titanium nitride (TiN) (Fm-3m), random substitution of nitrogen by chlorine, 12% of N sites, equivalent to 5.8 per 100 total lattice sites; DFT-PBEsol; typical Cl–Cl nearest-neighbor distance 2.90 Å; typical interatomic distance from chlorine to the closest nitrogen atom 2.95 Å; typical interatomic distance from chlorine to the closest titanium atom 2.30 Å; typical N–N nearest-neighbor distance 2.96 Å; typical interatomic distance from nitrogen to the closest titanium atom 2.02 Å; typical Ti–Ti nearest-neighbor distance 2.82 Å
tungsten carbide (WC) (P-6m2), random substitution of carbon by chlorine, 24% of C sites, equivalent to 11.8 per 100 total lattice sites; DFT-PBEsol; typical Cl–Cl nearest-neighbor distance 2.92 Å; typical interatomic distance from chlorine to the closest carbon atom 2.92 Å; typical interatomic distance from chlorine to the closest tungsten atom 2.33 Å; typical C–C nearest-neighbor distance 2.88 Å; typical interatomic distance from carbon to the closest tungsten atom 2.16 Å; typical W–W nearest-neighbor distance 2.77 Å
ditantalum nitride (Ta2N) (P-3m1), random substitution of nitrogen by chlorine, 36% of N sites, equivalent to 12.1 per 100 total lattice sites; DFT-PBEsol (remark: the lattice partly rebuilt itself on relaxing; a cell changed shape, which a film might not allow; not fully relaxed); typical Cl–Cl nearest-neighbor distance 2.79 Å; typical interatomic distance from chlorine to the closest nitrogen atom 2.95 Å; typical interatomic distance from chlorine to the closest tantalum atom 2.43 Å; typical N–N nearest-neighbor distance 3.03 Å; typical interatomic distance from nitrogen to the closest tantalum atom 2.13 Å; typical Ta–Ta nearest-neighbor distance 2.76 Å
titanium carbide (TiC) (Fm-3m), random substitution of carbon by chlorine, 6% of C sites, equivalent to 2.9 per 100 total lattice sites; DFT-PBEsol; typical Cl–Cl nearest-neighbor distance 4.65 Å; typical interatomic distance from chlorine to the closest carbon atom 3.03 Å; typical interatomic distance from chlorine to the closest titanium atom 2.34 Å; typical C–C nearest-neighbor distance 3.04 Å; typical interatomic distance from carbon to the closest titanium atom 2.14 Å; typical Ti–Ti nearest-neighbor distance 2.94 Å
tantalum nitride (TaN) (P-6m2), random substitution of nitrogen by chlorine, 6% of N sites, equivalent to 2.9 per 100 total lattice sites; DFT-PBEsol; typical Cl–Cl nearest-neighbor distance 4.76 Å; typical interatomic distance from chlorine to the closest nitrogen atom 2.90 Å; typical interatomic distance from chlorine to the closest tantalum atom 2.33 Å; typical N–N nearest-neighbor distance 2.88 Å; typical interatomic distance from nitrogen to the closest tantalum atom 2.18 Å; typical Ta–Ta nearest-neighbor distance 2.85 Å